vdW-DF run on V2LaO6 [C2/m], +3% equibiaxial strain in (010) finished: net magnetic moment = 0.1 μB per atom
HLE17 run on Mn2PbAl [P4/mmm] (remark: doubtful: the cells may differ in a second way, such as a distortion that only some of them made, so their differences needn't come from the stated change) finished: net magnetic moment = 1.8 μB per atom
DFT-PBEsol run on RbSbV2O6 [I-42m], pressure: 6 GPa finished: net magnetic moment = 0.0 μB per atom
AM05 run on FeTiN [P4/nmm], AFM ↑↓↑↓ finished: net magnetic moment = 0.0 μB per atom
WC run on CuPtFe [Imm2], 120° spin spiral finished: net magnetic moment = 0.0 μB per atom
DFT-PBEsol run on InPt2Cr [P4/mmm], -2.4% equibiaxial strain in (001) finished: net magnetic moment = 0.0 μB per atom
vdW-DF-cx run on CoGeO3 [Cmcm] (remark: not the ground state) finished: net magnetic moment = 0.6 μB per atom
DFT-PBEsol run on rutile vanadium dioxide [P42/mnm], under uniaxial strain of +1.2% in the [110] direction finished: net magnetic moment = 0.3 μB per atom
vdW-DF2 run on Cu7Fe [Fm-3m] (remark: not the ground state) finished: net magnetic moment = 0.3 μB per atom
optB88-vdW run on Sn3CoAgAu7 [Imm2] (remark: doubtful) finished: net magnetic moment = 0.1 μB per atom
DFT (r2SCAN) run on Co3P [I-4], on the lattice of Mn3P finished: net magnetic moment = 1.2 μB per atom
DFT (r2SCAN) run on Ni2Au3Ca [P6/mmm] finished: net magnetic moment = 0.1 μB per atom